DFT results

tetragonal Mo₂VW (space group No. 123) by r2SCAN => permittivity at 633 nm (ε1) -2.5, permittivity at 633 nm (ε2) 27